Relaxed structures from a DFT study of interstitial Co at the 30° Shockley partial in Ge (Fd-3m)

They can include metastable forms and reference structures, such as a clean host or a free molecule. Learned potentials proposed many of the starting structures, and made any amorphous part.

The defect in the dipole's cell (CoGe576, charge +1, net moment 2 μB), relaxed in r2SCAN:
577
Lattice="21.4749 -19.7064 0.976 20.3655 19.7064 -0.8394 0 0 16.0607" pbc="T T T"
Ge 12.525 9.409 -0.356
Ge 28.772 10.253 -0.282
Ge 17.226 6.143 -0.163
Ge 26.494 6.962 -0.192
Ge 26.473 9.411 -0.2
Ge 14.859 10.231 -0.213
Ge 14.883 12.703 -0.2
Ge 21.941 2.86 -0.055
Ge 17.279 3.685 -0.095
Ge 24.243 3.686 -0.084
Ge 24.188 6.14 -0.138
Ge 19.548 6.957 -0.135
Ge 19.529 9.415 -0.149
Ge 21.849 10.232 -0.146
Ge 21.856 12.69 -0.115
Ge 17.225 13.512 -0.122
Ge 24.171 13.512 -0.143
Ge 17.295 15.973 -0.061
Ge 24.207 15.969 -0.076
Ge 19.632 16.811 -0.023
Ge 19.743 -0.417 0.084
Ge 15.198 0.403 0.07
Ge 22.041 0.405 0.06
Ge 12.934 -0.431 0.151
Ge 12.969 -2.902 0.285
Ge 26.88 -2.859 0.259
Ge 29.312 -6.946 0.428
Ge 31.628 -3.566 0.415
Ge 10.748 -6.303 0.459
Ge 31.652 -6.085 0.515
Ge 10.741 -3.897 0.458
Ge 8.411 -7.023 0.583
Ge 6.143 -2.896 0.701
Ge 34.021 -2.82 0.861
Ge 6.204 -0.411 0.877
Ge 3.948 0.427 0.976
Ge 41.299 -0.423 1.11
Ge 39.018 0.425 1.168
Ge 4.233 2.885 1.203
Ge 6.602 3.684 1.282
Ge 34.261 -0.378 1.366
Ge 6.644 6.151 1.367
Ge 34.565 3.772 1.498
Ge 34.586 6.211 1.54
Ge 8.995 6.929 1.579
Ge 11.349 10.199 1.636
Ge 32.26 3.007 1.718
Ge 13.715 6.132 1.745
Ge 29.958 7.012 1.67
Ge 29.944 9.451 1.694
Ge 9.599 -0.655 1.792
Ge 11.434 2.808 1.752
Ge 13.755 3.666 1.83
Ge 27.667 6.157 1.803
Ge 16.042 6.956 1.828
Ge 16.035 9.42 1.808
Ge 25.316 10.226 1.818
Ge 25.315 12.676 1.844
Ge 18.458 2.862 1.936
Ge 25.416 2.868 1.924
Ge 20.77 3.68 1.941
Ge 27.708 3.703 1.856
Ge 20.714 6.136 1.882
Ge 23.027 6.954 1.871
Ge 23.005 9.408 1.858
Ge 18.363 10.234 1.856
Ge 18.38 12.696 1.889
Ge 20.706 13.517 1.903
Ge 30.095 -0.376 2.011
Ge 25.547 0.413 2.014
Ge 20.758 15.975 1.978
Ge 23.08 16.807 1.957
Ge 16.285 -0.421 2.132
Ge 23.248 -0.417 2.057
Ge 11.748 0.381 2.132
Ge 18.584 0.408 2.089
Ge 18.768 -16.81 2.192
Ge 21.091 -15.983 2.172
Ge 21.138 -13.525 2.247
Ge 21.063 -3.69 2.206
Ge 16.42 -2.876 2.223
Ge 23.374 -2.87 2.21
Ge 16.527 -12.685 2.306
Ge 23.465 -12.709 2.263
Ge 16.525 -10.235 2.332
Ge 23.477 -10.247 2.295
Ge 18.836 -9.418 2.291
Ge 25.807 -9.435 2.342
Ge 18.811 -6.964 2.278
Ge 25.784 -6.972 2.321
Ge 14.172 -6.165 2.345
Ge 21.123 -6.146 2.266
Ge 14.127 -3.711 2.29
Ge 28.068 -3.687 2.311
Ge 28.11 -6.148 2.401
Ge 9.582 -3.012 2.432
Ge 30.384 -2.809 2.387
Ge 32.242 0.653 2.368
Ge 30.476 -10.29 2.507
Ge 11.897 -9.46 2.456
Ge 11.882 -7.022 2.479
Ge 32.841 -7.018 2.583
Ge 7.256 -6.218 2.611
Co 32.902 -4.52 2.579
Ge 7.277 -3.78 2.654
Ge 35.214 -6.175 2.793
Ge 7.579 0.373 2.801
Ge 35.286 -3.68 2.907
Ge 37.663 -2.876 2.94
Ge 2.833 -0.427 2.977
Ge 0.55 0.419 3.039
Ge 37.907 -0.419 3.175
Ge 35.646 0.408 3.28
Ge 7.801 2.821 3.271
Ge 35.703 2.894 3.451
Ge 10.175 6.077 3.624
Ge 33.43 7.013 3.567
Ge 10.172 3.58 3.685
Ge 31.098 3.89 3.691
Ge 31.092 6.296 3.69
Ge 12.512 6.927 3.726
Ge 12.525 9.412 3.692
Ge 28.789 10.236 3.732
Ge 26.505 6.968 3.82
Ge 26.479 9.418 3.814
Ge 14.858 10.237 3.804
Ge 14.949 2.852 3.883
Ge 28.869 2.895 3.861
Ge 17.271 3.678 3.922
Ge 24.251 3.684 3.93
Ge 17.219 6.138 3.854
Ge 24.2 6.139 3.875
Ge 19.542 6.954 3.881
Ge 19.528 9.413 3.866
Ge 21.848 10.233 3.869
Ge 14.882 12.711 3.856
Ge 21.862 12.692 3.898
Ge 17.222 13.517 3.901
Ge 24.181 13.513 3.869
Ge 24.228 15.972 3.934
Ge 28.899 0.424 3.992
Ge 21.949 2.862 3.958
Ge 17.275 15.978 3.993
Ge 19.614 16.811 4.001
Ge 19.792 -0.414 4.086
Ge 26.635 -0.411 4.075
Ge 15.073 0.4 4.12
Ge 22.09 0.408 4.062
Ge 22.221 -16.815 4.172
Ge 17.64 -15.976 4.227
Ge 24.562 -15.987 4.195
Ge 17.592 -3.695 4.231
Ge 24.553 -3.696 4.241
Ge 19.893 -2.869 4.203
Ge 12.765 -0.457 4.23
Ge 17.673 -13.519 4.294
Ge 24.619 -13.526 4.274
Ge 19.988 -12.7 4.265
Ge 26.959 -12.717 4.341
Ge 19.992 -10.242 4.296
Ge 15.367 -9.421 4.349
Ge 22.312 -9.426 4.299
Ge 15.344 -6.971 4.341
Ge 22.287 -6.968 4.284
Ge 24.608 -6.154 4.313
Ge 17.65 -6.149 4.287
Ge 12.97 -2.904 4.307
Ge 26.866 -2.859 4.278
Ge 13.069 -10.262 4.432
Ge 26.981 -10.246 4.365
Ge 29.315 -6.952 4.429
Ge 29.323 -9.436 4.49
Ge 10.7 -6.174 4.483
Ge 10.683 -3.711 4.49
Ge 31.676 -3.575 4.51
Ge 8.407 -7.023 4.6
Ge 31.664 -6.115 4.562
Ge 6.186 -2.926 4.707
Ge 6.401 -0.46 4.823
Ge 34.097 -2.839 4.921
Ge 4.1 0.407 4.94
Ge 32.312 0.648 4.929
Ge 41.234 -0.423 5.173
Ge 4.255 2.876 5.206
Ge 34.453 -0.398 5.263
Ge 38.95 0.421 5.253
Ge 6.617 3.677 5.277
Ge 6.656 6.148 5.372
Ge 34.587 3.78 5.481
Ge 34.594 6.217 5.549
Ge 32.29 3 5.601
Ge 9.002 6.936 5.589
Ge 29.953 7.018 5.738
Ge 29.943 9.455 5.737
Ge 11.345 10.264 5.66
Ge 11.403 2.79 5.782
Ge 13.703 6.12 5.769
Ge 27.661 6.159 5.825
Ge 16.035 6.948 5.844
Ge 16.032 9.414 5.824
Ge 25.314 10.223 5.833
Ge 30.263 -0.35 5.92
Ge 18.462 2.863 5.948
Ge 25.411 2.869 5.948
Ge 13.737 3.648 5.851
Ge 27.702 3.705 5.866
Ge 20.716 6.137 5.894
Ge 23.028 6.954 5.881
Ge 23.003 9.407 5.871
Ge 18.363 10.229 5.87
Ge 18.385 12.69 5.903
Ge 25.309 12.672 5.865
Ge 20.711 13.515 5.915
Ge 20.773 3.681 5.953
Ge 20.765 15.974 5.987
Ge 23.09 16.808 5.962
Ge 16.323 -0.421 6.097
Ge 23.221 -0.418 6.106
Ge 18.612 0.409 6.071
Ge 25.51 0.414 6.08
Ge 18.757 -16.811 6.22
Ge 21.083 -15.982 6.196
Ge 21.062 -3.691 6.224
Ge 16.424 -2.877 6.229
Ge 23.372 -2.871 6.228
Ge 21.134 -13.523 6.267
Ge 16.533 -12.681 6.315
Ge 23.461 -12.702 6.282
Ge 16.527 -10.232 6.346
Ge 23.479 -10.241 6.311
Ge 18.838 -9.417 6.309
Ge 18.809 -6.963 6.298
Ge 25.801 -6.962 6.335
Ge 21.121 -6.146 6.285
Ge 14.133 -3.714 6.311
Ge 28.085 -3.666 6.322
Ge 11.573 0.355 6.255
Ge 11.897 -9.464 6.443
Ge 25.81 -9.427 6.361
Ge 11.886 -7.027 6.442
Ge 14.178 -6.168 6.353
Ge 28.135 -6.137 6.415
Ge 30.409 -2.782 6.43
Ge 30.492 -10.283 6.526
Ge 32.856 -6.955 6.608
Ge 7.249 -6.224 6.632
Ge 9.549 -3.001 6.581
Ge 7.254 -3.788 6.703
Ge 35.193 -6.162 6.828
Ge 35.246 -3.697 6.936
Ge 2.902 -0.424 6.934
Ge 7.392 0.411 6.925
Ge 37.598 -2.88 6.984
Ge 0.617 0.418 7.01
Ge 37.747 -0.411 7.244
Ge 9.528 -0.649 7.256
Ge 7.764 2.845 7.305
Ge 35.447 0.455 7.37
Ge 35.658 2.922 7.477
Ge 10.167 6.083 7.643
Ge 33.434 7.014 7.581
Ge 10.153 3.588 7.707
Ge 31.155 3.705 7.692
Ge 31.14 6.167 7.697
Ge 12.505 6.934 7.742
Ge 12.518 9.418 7.696
Ge 28.772 10.253 7.749
Ge 26.493 6.963 7.837
Ge 26.473 9.412 7.83
Ge 14.857 10.23 7.819
Ge 29.067 0.45 7.949
Ge 14.964 2.852 7.895
Ge 28.867 2.898 7.87
Ge 17.279 3.685 7.935
Ge 24.242 3.686 7.947
Ge 17.226 6.143 7.867
Ge 24.188 6.14 7.892
Ge 19.548 6.957 7.895
Ge 19.529 9.415 7.883
Ge 21.848 10.233 7.885
Ge 14.891 12.699 7.854
Ge 21.856 12.691 7.916
Ge 17.228 13.516 7.911
Ge 24.171 13.512 7.887
Ge 21.941 2.86 7.974
Ge 17.29 15.977 7.993
Ge 24.206 15.969 7.955
Ge 19.628 16.809 8.012
Ge 19.743 -0.416 8.114
Ge 26.761 -0.409 8.057
Ge 15.198 0.403 8.101
Ge 22.041 0.405 8.09
Ge 22.237 -16.816 8.181
Ge 17.618 -15.978 8.249
Ge 24.575 -15.989 8.2
Ge 17.583 -3.693 8.247
Ge 19.885 -2.87 8.219
Ge 12.934 -0.43 8.182
Ge 17.662 -13.52 8.312
Ge 24.626 -13.528 8.282
Ge 19.981 -12.702 8.283
Ge 19.993 -10.243 8.311
Ge 22.314 -9.424 8.315
Ge 22.296 -6.965 8.298
Ge 17.639 -6.148 8.304
Ge 24.619 -6.148 8.326
Ge 24.561 -3.689 8.254
Ge 12.969 -2.901 8.315
Ge 26.883 -2.861 8.295
Ge 26.966 -12.725 8.35
Ge 26.985 -10.253 8.378
Ge 13.051 -10.245 8.447
Ge 15.361 -9.427 8.366
Ge 15.333 -6.977 8.359
Ge 29.322 -9.436 8.502
Ge 29.326 -6.952 8.455
Ge 10.748 -6.303 8.489
Ge 10.741 -3.897 8.488
Ge 31.676 -3.599 8.5
Ge 8.411 -7.023 8.614
Ge 31.661 -6.094 8.561
Ge 6.142 -2.896 8.732
Ge 34.043 -2.827 8.923
Ge 6.203 -0.411 8.908
Ge 3.948 0.428 9.007
Ge 41.297 -0.425 9.143
Ge 39.014 0.42 9.207
Ge 4.233 2.886 9.234
Ge 6.602 3.686 9.312
Ge 34.263 -0.379 9.386
Ge 6.647 6.153 9.398
Ge 34.564 3.772 9.529
Ge 34.585 6.21 9.571
Ge 8.996 6.937 9.609
Ge 32.259 3.005 9.748
Ge 29.958 7.013 9.701
Ge 29.944 9.451 9.724
Ge 11.346 10.265 9.671
Ge 9.599 -0.655 9.822
Ge 11.434 2.809 9.782
Ge 13.713 6.135 9.777
Ge 27.666 6.158 9.832
Ge 16.034 9.418 9.839
Ge 25.315 10.226 9.848
Ge 13.754 3.669 9.861
Ge 27.707 3.705 9.886
Ge 20.714 6.136 9.912
Ge 16.042 6.955 9.859
Ge 23.027 6.954 9.901
Ge 23.004 9.408 9.888
Ge 18.362 10.235 9.886
Ge 18.381 12.696 9.92
Ge 25.315 12.675 9.875
Ge 20.706 13.517 9.935
Ge 30.091 -0.387 10.043
Ge 25.546 0.413 10.043
Ge 18.458 2.862 9.967
Ge 25.415 2.868 9.954
Ge 20.77 3.68 9.971
Ge 20.757 15.976 10.011
Ge 23.079 16.806 9.988
Ge 23.248 -0.417 10.087
Ge 18.584 0.408 10.12
Ge 18.767 -16.813 10.225
Ge 21.09 -15.984 10.203
Ge 21.062 -3.69 10.236
Ge 23.373 -2.871 10.238
Ge 16.286 -0.421 10.162
Ge 11.748 0.382 10.162
Ge 21.139 -13.526 10.278
Ge 16.527 -12.685 10.337
Ge 23.465 -12.708 10.293
Ge 23.479 -10.247 10.325
Ge 18.836 -9.418 10.322
Ge 18.812 -6.964 10.308
Ge 21.124 -6.146 10.296
Ge 14.128 -3.711 10.32
Ge 28.08 -3.681 10.344
Ge 16.42 -2.876 10.253
Ge 16.525 -10.235 10.362
Ge 25.808 -9.433 10.373
Ge 25.795 -6.97 10.351
Ge 14.172 -6.165 10.376
Ge 28.123 -6.146 10.432
Ge 30.399 -2.815 10.419
Ge 32.24 0.649 10.386
Ge 30.492 -10.282 10.539
Ge 11.897 -9.46 10.486
Ge 11.882 -7.022 10.509
Ge 9.582 -3.012 10.462
Ge 32.846 -6.955 10.605
Ge 7.256 -6.219 10.641
Ge 7.277 -3.78 10.684
Ge 35.192 -6.164 10.818
Ge 7.579 0.373 10.831
Ge 35.244 -3.698 10.908
Ge 37.612 -2.894 10.98
Ge 2.832 -0.427 11.008
Ge 0.549 0.417 11.071
Ge 37.896 -0.436 11.206
Ge 35.64 0.402 11.309
Ge 7.801 2.822 11.301
Ge 35.7 2.888 11.482
Ge 33.43 7.012 11.598
Ge 10.172 3.581 11.715
Ge 31.098 3.889 11.721
Ge 10.176 6.078 11.653
Ge 31.092 6.295 11.721
Ge 12.517 9.421 11.708
Ge 12.51 6.936 11.756
Ge 26.479 9.418 11.845
Ge 14.854 10.236 11.833
Ge 28.789 10.236 11.763
Ge 14.95 2.851 11.912
Ge 28.867 2.898 11.889
Ge 17.22 6.137 11.884
Ge 24.2 6.139 11.905
Ge 19.542 6.954 11.911
Ge 26.505 6.968 11.85
Ge 19.528 9.412 11.895
Ge 21.848 10.233 11.899
Ge 14.881 12.707 11.858
Ge 21.862 12.692 11.929
Ge 17.219 13.518 11.93
Ge 24.181 13.513 11.9
Ge 28.896 0.43 12.016
Ge 21.949 2.862 11.988
Ge 17.271 3.677 11.953
Ge 24.251 3.684 11.96
Ge 17.27 15.979 12.012
Ge 24.229 15.971 11.964
Ge 19.608 16.809 12.033
Ge 19.792 -0.413 12.116
Ge 26.634 -0.411 12.103
Ge 15.073 0.399 12.15
Ge 22.09 0.408 12.092
Ge 22.221 -16.817 12.203
Ge 24.561 -15.988 12.225
Ge 19.894 -2.869 12.232
Ge 17.636 -15.978 12.258
Ge 17.672 -13.521 12.324
Ge 24.618 -13.527 12.304
Ge 19.987 -12.701 12.295
Ge 19.992 -10.243 12.326
Ge 22.312 -9.426 12.329
Ge 22.29 -6.969 12.314
Ge 24.611 -6.154 12.341
Ge 17.65 -6.149 12.316
Ge 17.592 -3.695 12.261
Ge 24.55 -3.696 12.269
Ge 12.97 -2.904 12.337
Ge 26.861 -2.86 12.302
Ge 12.766 -0.457 12.26
Ge 26.958 -12.717 12.37
Ge 26.983 -10.247 12.394
Ge 15.367 -9.421 12.38
Ge 15.345 -6.971 12.371
Ge 13.069 -10.263 12.462
Ge 29.322 -9.435 12.515
Ge 29.331 -6.952 12.466
Ge 10.7 -6.174 12.514
Ge 10.683 -3.711 12.52
Ge 31.692 -3.603 12.487
Ge 8.407 -7.023 12.63
Ge 31.668 -6.096 12.567
Ge 6.187 -2.927 12.737
Ge 34.077 -2.852 12.912
Ge 6.401 -0.46 12.853
Ge 4.1 0.407 12.97
Ge 32.311 0.642 12.951
Ge 41.229 -0.425 13.203
Ge 4.256 2.876 13.236
Ge 34.445 -0.421 13.289
Ge 38.944 0.417 13.277
Ge 6.617 3.677 13.307
Ge 6.656 6.148 13.401
Ge 34.586 3.776 13.51
Ge 32.291 2.993 13.628
Ge 34.593 6.213 13.58
Ge 9.001 6.935 13.618
Ge 11.342 10.27 13.683
Ge 11.403 2.79 13.812
Ge 13.704 6.118 13.793
Ge 29.953 7.017 13.768
Ge 16.031 9.414 13.85
Ge 29.943 9.454 13.768
Ge 30.257 -0.347 13.941
Ge 13.737 3.647 13.88
Ge 27.703 3.706 13.896
Ge 20.717 6.137 13.925
Ge 27.661 6.159 13.856
Ge 16.034 6.948 13.875
Ge 23.029 6.953 13.912
Ge 23.004 9.407 13.902
Ge 18.362 10.228 13.899
Ge 25.314 10.223 13.864
Ge 18.383 12.689 13.929
Ge 25.309 12.672 13.896
Ge 20.709 13.515 13.946
Ge 18.463 2.863 13.979
Ge 25.411 2.869 13.978
Ge 20.773 3.681 13.983
Ge 20.767 15.974 14.014
Ge 23.092 16.807 13.992
Ge 16.323 -0.422 14.127
Ge 23.221 -0.418 14.136
Ge 18.613 0.409 14.101
Ge 25.51 0.414 14.108
Ge 18.755 -16.816 14.249
Ge 21.08 -15.984 14.226
Ge 21.133 -13.525 14.297
Ge 16.532 -12.681 14.345
Ge 23.459 -12.703 14.312
Ge 23.477 -10.242 14.341
Ge 18.837 -9.417 14.339
Ge 18.809 -6.964 14.328
Ge 21.121 -6.147 14.314
Ge 14.134 -3.714 14.341
Ge 21.061 -3.691 14.255
Ge 28.076 -3.666 14.346
Ge 16.425 -2.877 14.26
Ge 23.371 -2.871 14.257
Ge 11.573 0.354 14.285
Ge 16.526 -10.233 14.377
Ge 25.808 -9.428 14.389
Ge 25.8 -6.963 14.365
Ge 14.178 -6.168 14.383
Ge 28.132 -6.135 14.438
Ge 30.396 -2.785 14.368
Ge 11.897 -9.464 14.473
Ge 11.886 -7.028 14.472
Ge 30.491 -10.284 14.551
Ge 32.846 -6.948 14.618
Ge 9.549 -3.001 14.612
Ge 7.249 -6.225 14.662
Ge 7.255 -3.788 14.733
Ge 35.187 -6.165 14.834
Ge 35.229 -3.702 14.934
Ge 37.587 -2.882 15.003
Ge 2.902 -0.425 14.964
Ge 0.618 0.418 15.038
Ge 7.392 0.411 14.955
Ge 9.529 -0.649 15.286
Ge 37.745 -0.414 15.272
Ge 7.764 2.844 15.334
Ge 35.44 0.441 15.393
Ge 35.653 2.913 15.508
Ge 33.433 7.013 15.611
Ge 10.153 3.586 15.736
Ge 31.157 3.702 15.719
Ge 10.166 6.08 15.671
Ge 31.14 6.165 15.727
Ge 12.507 6.926 15.769
Ge 14.965 2.851 15.924
Ge 28.868 2.897 15.901
Ge 29.067 0.449 15.972
Ge 26.76 -0.408 16.087
Ge 22.237 -16.816 16.209
Ge 24.575 -15.989 16.229
Ge 19.885 -2.871 16.249
Ge 17.613 -15.983 16.277
Ge 17.66 -13.523 16.341
Ge 24.626 -13.528 16.312
Ge 19.98 -12.704 16.313
Ge 19.992 -10.244 16.341
Ge 22.312 -9.425 16.345
Ge 22.293 -6.966 16.328
Ge 17.638 -6.149 16.334
Ge 17.583 -3.693 16.278
Ge 24.559 -3.689 16.285
Ge 26.967 -12.724 16.379
Ge 26.983 -10.251 16.407
Ge 15.361 -9.428 16.396
Ge 15.333 -6.977 16.389
Ge 24.615 -6.149 16.354
Ge 13.051 -10.246 16.478
Ge 29.322 -9.434 16.526
